Computed values

According to r2SCAN, a (111)-oriented surface of ordered W0.75Mo0.25 (space group Fm-3m, no. 225) (terminated by a half-occupied layer of Mo, with W beneath) has a specific surface energy of 3.75 J/m².
At the r2SCAN level, a (10-10)-oriented surface of swedenborgite NaBe4SbO7 (terminated by a half-occupied layer of O, with NaBeSbO beneath) shows a specific surface energy of 1.83 J/m².
At the r2SCAN level, a (10-10)-oriented surface of Zr3Fe3GaGe2 (space group P-62m, no. 189) (Zr-terminated, with Ge beneath) shows a specific surface energy of 2.11 J/m².
At the r2SCAN+rVV10 level, a (111)-oriented surface of antiperovskite La3AlN (terminated by a half-occupied layer of N, with La3Al beneath) shows a specific surface energy of 1.25 J/m².
According to r2SCAN, the (10-10) surface of Ag3F4 (space group P63/m) (ending in Ag over F) has a specific surface energy of 0.42 J/m².
At the r2SCAN+rVV10 level, a (001)-oriented surface of BaTm2S4 (space group Pnma, no. 62) (S-terminated, with BaS beneath) shows a specific surface energy of 0.89 J/m².
At the r2SCAN level, a (011)-oriented surface of Na2CrO4·4H2O (space group P2_1/c, no. 14) (H-terminated, with H and Na2O3 beneath) shows a specific surface energy of 0.34 J/m².
According to r2SCAN, a (01-12)-oriented surface of Al6C3N2 (space group R-3m, no. 166) (N-terminated, with 2 Al beneath) has a specific surface energy of 1.87 J/m².
At the r2SCAN+U level, a (10-1)-oriented surface of double perovskite Ca2CrSbO6 (terminated by 2 O, with O beneath) shows a specific surface energy of 1.59 J/m².
At the r2SCAN level, a (100)-oriented surface of Sr4AlNbO8 (space group P2_1/c, no. 14) (Sr-terminated, with O beneath) shows a specific surface energy of 0.89 J/m².
According to r2SCAN, a (001)-oriented surface of Y4Hf3O12 (space group P-1, no. 2) (terminated by 2 O, with Hf beneath) has a specific surface energy of 1.40 J/m².
At the r2SCAN level, a (001)-oriented surface of CeMg (space group P4/mmm, no. 123) (terminated by a half-occupied layer of Mg, with Ce beneath) shows a specific surface energy of 1.01 J/m².
At the r2SCAN level, a (010)-oriented surface of HoCoGe2 (space group Cmcm, no. 63) (Ge-terminated, with Ho beneath) shows a specific surface energy of 1.44 J/m².
At the r2SCAN level, the (100) surface of SrBe13 (space group Fm-3c) (ending in half a plane of Sr over 2 Be) shows a specific surface energy of 1.73 J/m².
According to r2SCAN, a (210)-oriented surface of ZrCuGe (space group Pnma, no. 62) (Ge-terminated, with Zr beneath) has a specific surface energy of 1.59 J/m².
According to r2SCAN, a (0001)-oriented surface of Sc4IrZnGa2 (space group R-3m, no. 166) (terminated by a half-occupied layer of Zn, with Sc beneath) has a specific surface energy of 1.43 J/m².